{"formula": "HCl-modified hydroxylated m-HfO2(-111) (2.3 terminal + 2.3 bridging OH/nm², plus 0.8 HCl/nm²)", "case": "recoil ejection of HfCl from the surface, one trajectory at 0 K in a 1.31 nm² cell, HfCl recoiling as a unit along the outward normal with 14.87 eV, with 6 Hf-O bonds to the surface and Hf 2.41 Å under the highest atom, departing fragment: kicked atoms with clinging ligands, less any broken away", "xc": "r2SCAN molecular dynamics", "remark": "may be off, as the trajectory didn't conserve energy well", "Δz_frag at t = 14.8 fs [Å]": 0.53, "Δz_frag at t = 29.8 fs [Å]": 1.02, "Δz_frag at t = 47.8 fs [Å]": 1.53, "Δz_frag at t = 68.8 fs [Å]": 2.02, "Δz_frag at t = 94.3 fs [Å]": 2.51, "Δz_frag at t = 130.3 fs [Å]": 3.01}